First-principles data

1. fcc La, (001) slab, film thickness 12.8 Å: DFT (LDA) (remark: doubtful: it includes the strain energy of another functional's geometry) specific surface energy 0.83 J m⁻²
2. orthorhombic Ge₂N₂O (Cmc2₁, orthorhombic), (010) slab, film thickness 5.8 Å: PBE+D3(BJ) (remark: doubtful: it includes the strain energy of another functional's geometry) specific surface energy 1.61 J m⁻²
3. eta-AuSn₄ (Ccce, orthorhombic), (001) slab, film thickness 6.5 Å: SevenNet-0 (machine-learned potential) specific surface energy 0.22 J m⁻²
4. monoclinic MgO₂Zn (Cm, monoclinic), (010) slab, film thickness 8.2 Å: DFT-r2SCAN specific surface energy 1.38 J m⁻²
5. monoclinic As₄OsRu (P2/m, monoclinic), (110) slab, film thickness 8.0 Å: MACE-MPA-0 (machine-learned potential) specific surface energy 1.21 J m⁻²
6. orthorhombic Ge₂TiV (Immm, orthorhombic), (100) slab, film thickness 7.1 Å: DFT-PBE specific surface energy 1.70 J m⁻²
7. rhombohedral AgO₃Ta (R-3c, rhombohedral), (11-20) slab, film thickness 10.9 Å: DFT-PBEsol specific surface energy 0.91 J m⁻²
8. 3C-Ag, (111) slab, film thickness 7.2 Å: DFT-PBE specific surface energy 0.77 J m⁻²; vs measured: Ag (Fm-3m): mean surface energy = 1.14 J/m²
9. rutile-type O₂Zr, (001) slab, film thickness 8.1 Å: rigid-ion Morse (force field) specific surface energy 3.00 J m⁻²; vs measured: O2Zr (monoclinic, P21/c): mean surface energy = 3.4 J/m² (surface enthalpy, anhydrous surface, averaged over facets, calorimetry on nanoparticles)
10. tetragonal FeMoNiPt (P4mm, tetragonal), (110) slab, film thickness 3.8 Å: PET-OMat-S (machine-learned potential) specific surface energy 2.22 J m⁻²
11. Ga3Al2P4As (Imm2), (100) surface, 3.9 Å film: SevenNet-l3i5 (machine-learned potential) specific surface energy 0.62 J m⁻²
12. rock-salt ClK, (001) slab, film thickness 12.5 Å: DFT-PBE (remark: doubtful: it includes the strain energy of another functional's geometry) specific surface energy 0.16 J m⁻²; vs measured: surface energy = 0.11 J/m² (single crystal, (001) face, 298 K, in air, cleavage)
13. rutile O₂V, (001) slab, film thickness 5.6 Å: DFT-PBEsol specific surface energy 1.24 J m⁻²
14. monoclinic GeNi₂Si (P2₁/m, monoclinic), (010) slab, film thickness 8.4 Å: DFT-PBEsol specific surface energy 1.90 J m⁻²
15. NaBi (P4/mmm), (110) surface, 9.6 Å film: PET-OMat-S (machine-learned potential) specific surface energy 0.20 J m⁻²
16. tetragonal Al₄CuIr (I422, tetragonal), (100) slab, film thickness 12.2 Å: DFT-PBE specific surface energy 1.48 J m⁻²
17. PdNiSi2 (Pmc21), (010) surface, 11.7 Å film: PET-OMat-S (machine-learned potential) specific surface energy 1.52 J m⁻²
18. rhombohedral Cd₂HgMg₂S₅ (R3m, rhombohedral), (11-20) slab, film thickness 6.1 Å: PET-MAD-S 1.6 (machine-learned potential) specific surface energy 0.53 J m⁻²
19. orthorhombic LaNiSi₂ (Cmcm, orthorhombic), (001) slab, film thickness 8.2 Å: DFT-r2SCAN specific surface energy 1.36 J m⁻²
20. monoclinic GeN₄Si₂ (P2₁/m, monoclinic), (010) slab, film thickness 7.4 Å: PET-MAD-S 1.6+D3(BJ) (machine-learned potential) specific surface energy 2.96 J m⁻²
21. trigonal AlCuNi (P3m1, trigonal), (11-20) slab, film thickness 5.3 Å: EAM (force field) specific surface energy 1.54 J m⁻²
22. FeB-type SiTi (Pnma, orthorhombic), (100) slab, film thickness 6.5 Å: DFT-PBEsol (remark: doubtful: it includes the strain energy of another functional's geometry) specific surface energy 2.51 J m⁻²
23. hexagonal HfN (P6₃/mmc, hexagonal), (10-10) slab, film thickness 13.6 Å: PET-OMat-S (machine-learned potential) specific surface energy 1.54 J m⁻²
24. monoclinic Cu₂GeSe₃ (Cc, monoclinic), (010) slab, film thickness 6.0 Å: DFT-r2SCAN specific surface energy 0.37 J m⁻²
25. orthorhombic Ga₂In₂Sr (Imm2, orthorhombic), (010) slab, film thickness 9.8 Å: DFT-PBE specific surface energy 0.47 J m⁻²
26. half-Heusler MgPtSb, (110) slab, film thickness 11.2 Å: PET-OMAD-S (machine-learned potential) specific surface energy 0.96 J m⁻²
27. trigonal CdMgSTe (P3m1, trigonal), (11-20) slab, film thickness 8.6 Å: PBE+D3 (remark: doubtful: it includes the strain energy of another functional's geometry) specific surface energy 0.43 J m⁻²
28. monoclinic Al₄CuRu (P2₁/m, monoclinic), (100) slab, film thickness 4.1 Å: DFT-PBEsol specific surface energy 1.56 J m⁻²
29. monoclinic GeSiTi₂ (C2/m, monoclinic), (010) slab, film thickness 7.3 Å: DFT-PBE specific surface energy 1.60 J m⁻²
30. tetragonal FeMnNi₂ (P4/mmm, tetragonal), (110) slab, film thickness 5.6 Å: DFT-PBE (remark: doubtful) specific surface energy 1.99 J m⁻²
31. C54 Ge₂Ti, (001) slab, film thickness 11.0 Å: DFT-PBEsol (remark: doubtful: it includes the strain energy of another functional's geometry) specific surface energy 1.79 J m⁻²
32. coloradoite (HgTe), (110) slab, film thickness 9.4 Å: optB88-vdW (remark: doubtful: it includes the strain energy of another functional's geometry) specific surface energy 0.28 J m⁻²